compound  space group  system  functional  formation enthalpy [eV per atom]
orthorhombic As2 Cu1 Sr1 Zn1  F222  F222 order  DFT (PBEsol)  -0.54